Calculated properties

Compound  Symmetry  System  Method  Longitudinal elastic constant cl (input to AMSET) [GPa]
In2Te2S  Cc  -  strained cells' stresses (r2SCAN+rVV10)  39
Ta2Pd3Se8  Pbam  temperature: 300, carriers: holes, doping: 19  r²SCAN  48
mercury beryllium selenide HgBeSe2  I-42d  temperature: 300, bands: hse06, carriers: electrons, doping: 19  strained cells' stresses (r2SCAN)  103
copper cadmium gallium telluride CuCd2GaTe4  I-42m  -  strained cells' stresses (r2SCAN+rVV10)  74
magnesium tin phosphide MgSnP2  I-42d  -  strained cells' stresses (r2SCAN)  103
Cd3SeS2  Fdd2  -  strained cells' stresses (r2SCAN+rVV10)  81
alpha-cesium monoantimonide  P212121  temperature: 600, carriers: holes, doping: 19  r²SCAN  18
SrBiSe2F  P21/m  temperature: 900, bands: hse06, carriers: electrons, doping: 19  strained cells' stresses (r2SCAN+rVV10)  64
Ag2MgGeTe4  I-4  temperature: 600, bands: hse06, carriers: electrons, doping: 19  strained cells' stresses (r2SCAN+rVV10)  62
Ga4Sb2S9  P-3c1  -  strained cells' stresses (r2SCAN)  113
AgCuCdSiTe4  I-4  temperature: 600, bands: hse06, carriers: electrons, doping: 19  strained cells' stresses (r2SCAN)  73
AgScSe2  P-3m1  -  strained cells' stresses (r2SCAN)  98
potassium copper niobium selenide KCu2NbSe4  Ama2  -  strained cells' stresses (r2SCAN)  37
lutetium zinc gallium oxide LuZnGaO4  R3m  -  strained cells' stresses (r2SCAN)  263
CsGaS2-mC16  C2/c  -  strained cells' stresses (r2SCAN+rVV10)  31
titanium niobium oxide TiNb3O6  R-3  -  strained cells' stresses (r2SCAN)  270
thallium niobium selenide Tl3NbSe4  I-43m  -  strained cells' stresses (r2SCAN+rVV10)  36
Ag2ZnGeTe4  I-4  -  strained cells' stresses (r2SCAN)  68
SbS2  C2/m  -  strained cells' stresses (r2SCAN+rVV10)  54
ordered Cd0.25Zn0.75S  Pmn21  temperature: 600, bands: hse06, carriers: holes, doping: 19  strained cells' stresses (r2SCAN)  112
lanthanum silver sulfide LaAg3S3  R-3  -  strained cells' stresses (r2SCAN)  87
silver zinc gallium sulfide AgZnGaS3  I-42d  temperature: 600, bands: hse06, carriers: electrons, doping: 19  strained cells' stresses (r2SCAN)  108
GeSi2Te6  C2/c  -  strained cells' stresses (r2SCAN+rVV10)  38
mercury zinc sulfide Hg2ZnS3  Cmc21  -  strained cells' stresses (r2SCAN)  91